Simulation summary

[r2SCAN+rVV10] amorphous SiO2 surface bearing 4.1 OH groups per nm², reaction Si(nBu)(OH)3 → C4H11O3Si* + H* (by O-H scission, opening one of the surface's Si-O bonds; Si(nBu)(OH)3 = butyltrihydroxysilane), lateral cell area: 1.45 nm² (remark: not checked against measurements; one patch of a glass that a learned potential made; the slab has a lower form): ΔE_rxn (separated reactants → adsorbed products, surface annealed) = -1.78 eV